Computed values

Br4I2Rb2Te (I4/m, no. 87), (101) surface, t_film = 19.1 Å by HSE06 hybrid DFT -> CBM depth below vacuum 3.78 eV
In5N2P3 (Cm, no. 8), (010) surface, t_film = 7.8 Å by r2SCAN+D4 -> CBM depth below vacuum 4.31 eV
Ag2SSe2Sn (Cmc21, no. 36), (010) surface, t_film = 10.9 Å by r2SCAN meta-GGA -> CBM depth below vacuum 4.79 eV
CsK2Sb (Fm-3m), (110) surface, 9.1 Å film by HSEsol -> CBM depth below vacuum 2.26 eV; vs expt.: CsK2Sb (Fm-3m): electron affinity 1.1 eV
GeO4V (I41md, no. 109), (110) surface, t_film = 8.9 Å by r2SCAN meta-GGA -> CBM depth below vacuum 5.86 eV
I4MoOTl (C2, no. 5), freestanding sheet, 1 monolayer by TASK (remark: not the ground state) -> CBM depth below vacuum 5.09 eV
orthorhombic Cl2Pb, (001) surface, t_film = 10.0 Å by HSE06 hybrid DFT -> CBM depth below vacuum 4.01 eV
Cd5HgTe6 (C2), (100) surface, 6.9 Å film by DFT (PBEsol) -> CBM depth below vacuum 3.77 eV
Be2SSe4Zn3 (I-4m2, no. 119), (100) surface, t_film = 7.6 Å by HISS -> CBM depth below vacuum 2.92 eV
ordered Cd0.2Zn0.8S0.4Te0.6 (Cm, no. 8), (010) surface, t_film = 8.3 Å by optPBE-vdW -> CBM depth below vacuum 3.91 eV
KLiS, (100)-cut slab, ~13 Å thick, outermost K replaced by Cs by HSE06 hybrid DFT -> CBM depth below vacuum 0.98 eV
ordered PbSe0.4Te0.6 (I4/mmm, no. 139), (100) surface, t_film = 8.9 Å by r2SCAN+rVV10 -> CBM depth below vacuum 3.85 eV
α-B (R-3m, no. 166), (10-11) surface, t_film = 4.0 Å by r2SCAN meta-GGA -> CBM depth below vacuum 5.10 eV
ordered In0.25Al0.75As0.25Sb0.75 (Cm, no. 8), (010) surface, t_film = 8.7 Å by HSE06 hybrid DFT -> CBM depth below vacuum 3.89 eV
WMoS3Se, sheet by r2SCAN+rVV10 (remark: doubtful) -> CBM depth below vacuum 3.95 eV
AuO2Y (P63/mmc, no. 194), (10-10) surface, t_film = 9.2 Å by DFT-LDA -> CBM depth below vacuum 2.90 eV